DFT results

rhombohedral SnZn$_{2}$SiO$_{6}$ (space group R3, rhombohedral) | GGA-PBEsol | direction-averaged hole mass m$_{h}$ (harmonic mean): 2.454 m_0
CdTe | r2SCAN+D4 (remark: doubtful: it includes the strain energy of another functional's geometry) | ΔE$_{f}$: -0.53 eV/atom; vs measured: formation enthalpy = -92.5 kJ/mol, or -0.479 eV/atom (single crystal, 298 K)
HfAuAl (space group F-43m) | PET-OMat-S (machine-learned potential) | polycrystalline longitudinal elastic wave velocity v$_{l}$: 4.244 km s⁻¹ | speed of sound (shear waves, polycrystal): 2.142 km s⁻¹ | Debye temperature from elastic constants: 260.6 K
cubic ZnCoFeSi (space group F$\bar{4}$3m, cubic), under 6 GPa | PW91 | DOS at the Fermi level: 1.321 states/eV per atom | mean Fermi speed: 2.110 10⁵ m/s | spin polarization around the Fermi energy: -69.43 % | largest local spin magnetic moment μ$_{spin}$: 2.257 μB
cubic BiLiCs$_{2}$Br$_{6}$ (space group Fm$\bar{3}$m, cubic) | GGA-PBEsol (remark: without LO-TO splitting) | maximum zone-center phonon frequency (no LO-TO splitting): 205 cm⁻¹
zinc-blende SiGe (space group F$\bar{4}$3m, cubic), +0.5% equibiaxial strain in (001) | GW (G0W0@LDA) | calculated band gap: 0.89 eV; vs measured: Si0.5Ge0.5 (alloy, amorphous): optical gap = 1.45 eV (film, hydrogenated a-Si,Ge:H, about 50 at.% Ge, glow discharge, Tauc plot)
monoclinic Mo$_{3}$W$_{3}$Ta (space group Cm, monoclinic) | GGA-PBE | cell volume per atom: 16.2 Å3/atom
CdZnO2 (space group P3m1), +2% biaxial strain in the (0001) plane | GGA-PBEsol (remark: doubtful: the gap is so narrow that the bands may be crossed or inverted) | calculated E$_{g}$ (direct): 0.041 eV
LiGaO2 (space group P4/mmm) | GGA-PBE (remark: doubtful: it includes the strain energy of another functional's geometry) | ΔE vs. R$\bar{3}$m order: 182.6 meV/atom
trigonal ZnMgO$_{2}$ (space group P3m1, trigonal) | MACE-MPA-0 (machine-learned potential) | bulk modulus B: 126 GPa
orthorhombic W$_{2}$Ta (space group Fmmm, orthorhombic), +1.5% equibiaxial strain in (001) | GGA-PBEsol | density of states N(E) averaged over approximately E$_{F}$ ± 0.2 eV: 0.455 states/eV per atom | mean Fermi speed: 7.502 10⁵ m/s | strain energy: 9.798 meV/atom | avg. in-plane stress (+ = tension): 6.074 GPa
monoclinic ZrHfO$_{4}$ (space group C2/m, monoclinic) | MACE-MPA-0 (machine-learned potential) | cell volume per atom: 14.6 Å3/atom